Task: estimate the transition-state theory on HSE06-D3(BJ)//r2SCAN+rVV10 (no better than guessing on published processes) result for the initial uptake of SiH3Cl with no inhibitor on bare Si(100), with buckled dimers (p(2×2)) versus amorphous Si3N4 with 4.3 NH2 and 4.3 NH per nm² (p_precursor = 10 Pa) (remark: r2SCAN+rVV10 missed its lab check on sticking probabilities; first steps on ideal surfaces, not a film's selectivity; one patch of a glass that a learned potential made; the slab has a lower form; this approach missed its lab check on selectivity).
Answer: log10[r_uptake(bare Si)/r_uptake(Si3N4)] at 400 °C 1.5, log10[r_uptake(bare Si)/r_uptake(Si3N4)] at 500 °C 1.3 and log10[r_uptake(bare Si)/r_uptake(Si3N4)] at 600 °C 0.7